Q: What does optB86b-vdW+U give for a H dopant on an O site (HO) (site 2 of 4) in YTiSi2O7 (C2) (14.3% H-doped)?
A: The net magnetic moment of the simulation cell (spin only) is 2 Bohr magnetons and the largest atomic spin magnetic moment is 1.620 Bohr magnetons.

Task: estimate the r2SCAN result for a neutral vanadium vacancy defect (Va_V) in NbVO5 (P4/nmm) (periodic cell with 28 atoms).
Answer: net magnetic moment of the simulation cell (spin only) 5 Bohr magnetons and largest atomic spin magnetic moment 0.964 Bohr magnetons

Task: estimate the r2SCAN result for Pb substituting for Al in Ca3Al2P4 (C2/c) (1 in 8).
Answer: net magnetic moment of the simulation cell (spin only) 1 Bohr magnetons and largest atomic spin magnetic moment 0.124 Bohr magnetons

Task: estimate the HISS result for an As dopant on a Se site (AsSe) in Ba2Ag2NiO2Se2 (I4/mmm) (1 in every 8 substituted) (remark: doubtful: the run may have ended in a false, metastable or unconverged electronic or spin state).
Answer: net magnetic moment of the simulation cell (spin only) 5 Bohr magnetons

Q: What does r²SCAN+rVV10 give for a Pb dopant on a Na site (PbNa) in ordered Cs1.5Na1.5As (R-3m) (1 in every 12 substituted) (remark: doubtful: the cell's symmetry or starting geometry may have kept it from a lower structure)?
A: The net magnetic moment of the simulation cell (spin only) is 3 Bohr magnetons and the largest atomic spin magnetic moment is 0.459 Bohr magnetons.

Task: estimate the r²SCAN+D3(BJ) result for a Nb dopant on a S site (NbS) in sulfur trioxide (SO3) (P2_1/c) (1 in every 8 substituted).
Answer: net magnetic moment of the simulation cell (spin only) 1 Bohr magnetons and largest atomic spin magnetic moment 0.730 Bohr magnetons

Q: What does mBEEF give for a neutral Mg vacancy defect (VMg) (site 1 of 3) in Mg3Cd2ZnSe6 (P3m1) (periodic cell with 48 atoms)?
A: The net magnetic moment of the simulation cell (spin only) is 1.984 Bohr magnetons and the largest atomic spin magnetic moment is 0.311 Bohr magnetons.

Q: What does PBEsol give for Al substituting for Si in Cu2MnSiS4 (I-42m) (1 in 5)?
A: The net magnetic moment of the simulation cell (spin only) is 24 Bohr magnetons and the largest atomic spin magnetic moment is 4.065 Bohr magnetons.